First-principles data

ZrCoCuIn [F-43m, no. 216]; DFT (r2SCAN); unscreened plasma energy of the conduction electrons: 2.28 eV; lowest-energy plasmon: 14.13 eV; solar absorptance at zero transmittance: 48 %; visible light transmittance of a 10 nm film: 29 %; mean interband ε″ (800–2500 nm): 37
MgZnBi [C2/m, no. 12]; r2SCAN+rVV10; electron occupation of the 3d subshell per zinc atom: 10; band center ε_3d − EF of occupied Zn states: -7.93 eV; electron occupation of the 6s subshell per bismuth atom: 1.9; band center ε_6s − EF of occupied Bi states: -11.12 eV; electron occupation of the 6p subshell per bismuth atom: 4.2; band center ε_6p − EF of occupied Bi states: -2.67 eV
Sc2CoAl3 [P6_3/mmc, no. 194]; DFT (r2SCAN); E_form: -0.54 eV atom⁻¹
YPd [Pm-3m, no. 221]; DFT (r2SCAN); mean Y Bader volume: 15.5 Å³; mean Pd Bader volume: 27.3 Å³
BaIn2ThCl8 [Pmmm, no. 47]; hybrid DFT (HSE06); theoretical E_gap: 3.57 eV
KZnSbTe3 [P2_1/m, no. 11]; r2SCAN+rVV10; electron occupation of the 3p subshell per potassium atom: 6.0; K 3p-band center vs. VBM (occupied states): -14.19 eV; electron occupation of the 3d subshell per zinc atom: 10; Zn 3d-band center vs. VBM (occupied states): -6.97 eV; electron occupation of the 5s subshell per antimony atom: 1.9; Sb 5s-band center vs. VBM (occupied states): -8.42 eV
LaMo2B6 [Immm, no. 71]; DFT (r2SCAN); ρ × λ (worst axis): 16.9 ×10⁻¹⁶ Ω m²
Sr3La3YTe8 [R-3m, no. 166]; r2SCAN+rVV10; electron occupation of the 5d subshell per lanthanum atom: 2.0; electron occupation of the 4f subshell per lanthanum atom: 0.2; band center ε_4f − EF of occupied La states: -2.80 eV; electron occupation of the 4d subshell per yttrium atom: 1.9; electron occupation of the 5s subshell per tellurium atom: 1.7; band center ε_5s − EF of occupied Te states: -11.90 eV
NaBaYBr6 [P-31c, no. 163]; hybrid DFT (HSE06); theoretical E_gap: 5.60 eV
Y5NiRh4 [P4/mmm]; DFT (r2SCAN) (remark: metallic, and in good metals electrons carry most of the heat); bulk/shear modulus ratio: 3.10; speed of sound (longitudinal): 4.53 km/s; vt: 2.15 km/s; mean sound velocity vm: 2.42 km/s; Debye temperature: 266 K; κ_min: 0.67 W m-1 K-1
RaSrBiI [R3m, no. 160]; r2SCAN shifted to the HSE06 gap + spin-orbit coupling; n(0): 2.67; high-frequency relative permittivity: 7.11; RI at 589 nm: 2.80; Δn (long-wavelength limit): 0.045; birefringence at 589 nm: 0.361; threshold energy for direct absorption of 1 per micrometer: 1.14 eV
K2Cu2HfSe4 [C2/m, no. 12]; r2SCAN + spin-orbit coupling; spin splitting ΔEVB: 0.00 meV; α (VB spin splitting): 0.00 eV Å; SOC-induced conduction-band spin splitting: 0.00 meV; conduction-band spin-splitting coefficient α: 0.00 eV Å
InUBr6 [C2/m, no. 12]; r2SCAN+rVV10 shifted to the HSE06 gap; theoretical onset energy in excess of the band gap Eg: 0.02 eV; threshold energy for direct absorption of 10 per micrometer: 1.68 eV; α_dir(589 nm): 20 per μm; photovoltaic efficiency limit of a 0.5 μm film from direct optical transitions: 31.2 %
NiRuSi [Pnma]; DFT (r2SCAN) (remark: metallic, and in good metals electrons carry most of the heat); bulk/shear modulus ratio: 2.52; speed of sound (longitudinal): 6.71 km/s; vt: 3.42 km/s; mean sound velocity vm: 3.83 km/s; Debye temperature: 500 K; κ_min: 1.5 W m-1 K-1
TiVP [Pnma]; DFT (r2SCAN); CIE 1976 lightness: 79; colour parameter a*: 1; CIELAB b*: 3; C*ab: 3
EuGa2O4 [Ama2, no. 40]; DFT (r2SCAN); net spin moment: 0.99 μB/atom